r²SCAN+rVV10 with HSE06 band edges predicts that the β-KBiS2(10-11)/cubic Si(110) interface, lattice match 4 has a valence-band edge of KBiS2 above that of Si of -0.876 eV and a conduction-band edge of KBiS2 above that of Si of -0.299 eV.

r²SCAN+rVV10 with HSE06 band edges predicts that Pna21 BeSiN2(010) on Fm-3m ZrO2(110) has a valence-band edge of BeSiN2 above that of ZrO2 of 1.19 eV and a conduction-band edge of BeSiN2 above that of ZrO2 of 2.69 eV.